Simulation summary

Bi<sub>2</sub>MgTe<sub>4</sub> in Cmc2<sub>1</sub> / r2SCAN+rVV10 / calculated E<sub>g</sub> (direct): 1.39 eV
BaSrMg2Ta2N6 in P21/m / DFT-r2SCAN / enthalpy of formation: -1.3 eV per atom
NiZr<sub>7</sub>Te<sub>14</sub> in P3 / DFT-r2SCAN / modulus of rigidity: 15 GPa / modulus of elasticity: 37 GPa
Ni3IrAs3Se5 in P1 / OFR2 / volume per atom: 17 A^3/atom
HfTi<sub>2</sub>TaNbC<sub>5</sub> in Cm / DFT-r2SCAN / enthalpy of formation: -0.9 eV per atom
tetragonal perovskite SrNbO<sub>3</sub> in I4/mcm / DFT-r2SCAN / mean surface energy of the equilibrium morphology: 1.34 J m-2 / percentage area of the main crystallographic form in the equilibrium habit: 40 % / flatness of the equilibrium crystal shape: 1 / equilibrium crystal shape (ECS) elongation: 1.01 / Wulff shape sphericity Ψ: 0.96 / formation energy of a 5 nm nanoparticle: -2.957 eV per atom
Ca<sub>7</sub>Cu<sub>8</sub>ZnO<sub>16</sub> in Pmm2 / DFT-HSE06 / enthalpy of formation: -1.7 eV per atom
Hf<sub>2</sub>Ni<sub>2</sub>AlSb in I-42d, (112) facet, no spin / DFT-r2SCAN (remark: may be polar) / surface energy per unit area: 1.9 J m-2
In<sub>4</sub>SnBi<sub>2</sub>Te in P-42m / r2SCAN+rVV10 / enthalpy of formation: -0.1 eV per atom
Fe2GaB2 in Cmmm / DFT-r2SCAN / density: 7.38 g/cm³ / E<sub>hull</sub> (compound itself excluded from the hull): 74 meV/atom / crystal binding energy relative to isolated atoms: 5.05 eV per atom / density of states at the Fermi level: 0.16 per eV per atom
PdPtB in P2<sub>1</sub>2<sub>1</sub>2<sub>1</sub> / DFT-r2SCAN / modulus of rigidity: 52 GPa / modulus of elasticity: 143 GPa
CuAl3O6 in R-3 / r2SCAN+U / volume per atom: 9 A^3/atom
NiRhBi<sub>4</sub> in P2/m / DFT-r2SCAN / volume per atom: 24 A^3/atom
Sr2LuNbO6 in P21/c / G0W0 with spin-orbit coupling / calculated band gap: 5.1 eV
cubic diamond (carbon), (110) facet / DFT-r2SCAN / surface energy per unit area: 4.9 J m-2 [experimental value: C (diamond, Fd-3m): surface energy = 5 J/m² (freshly cleaved, rounded value)]
Ba12Zn12ZrTiS28 in I4/m / DD-r2SCANH with spin-orbit coupling / calculated band gap: 2.7 eV
Li2Pd4GeSi in P4/mmm, (112) surface / DFT-r2SCAN (remark: on (112), C next to Pd, O to Li, Pd and Si) / r2SCAN dissociative adsorption energy of CO<sub>2</sub> (adjacent fragments): -0.64 eV
BaThSbS in R3m / r2SCAN+rVV10 / bulk modulus B<sub>0</sub>: 61 GPa
In<sub>2</sub>SnS<sub>4</sub> in Pnma / DFT-r2SCAN / volume per atom: 22 A^3/atom
Mn<sub>2</sub>Pd<sub>5</sub>Pb in C2/m, (001) facet / RPBE / energy of hydrogen adsorption with the revised Perdew–Burke–Ernzerhof (RPBE) functional: -0.24 eV
Cu2MgSiTeSe3 in Cm, (001) surface / band alignment (HSE06, as a correction to r2SCAN+rVV10) / HER driving force of conduction-band electrons at pH 7 from HSE06: 0.60 eV / E(O₂/H₂O) − E<sub>V</sub> (HSE06, pH 7): -0.01 eV / limiting overpotential available for splitting neutral water on the most stable crystal face at the HSE06 level: -0.01 eV
Mg3WO6 in R3 / r2SCAN, at 0 K, by one route / spontaneous polarisation: 75.9 μC cm⁻²
Nb<sub>2</sub>O<sub>5</sub> (niobia) in C2/c / DFT-r2SCAN / density: 4.51 g/cm³ / E<sub>hull</sub> (compound itself excluded from the hull): 6 meV/atom / crystal binding energy relative to isolated atoms: 6.75 eV per atom [experimental value: density = 5.29 g/cm³ (B, X-ray); Nb2O5 (phase not stated): cohesive energy = 6.79 eV per atom]
Cs<sub>2</sub>Hf<sub>2</sub>Te<sub>5</sub> in C2/m / r2SCAN+rVV10 / calculated band gap: 0.3 eV